Calculated properties

formula  space group  theory  net spin moment [μB/atom]
YAgTe2  P-421m  r2SCAN+rVV10  0.0
trigonal sodium lithium silver chloride NaLiAg₂Cl₄  P3m1, no. 156  r2SCAN+rVV10  0.0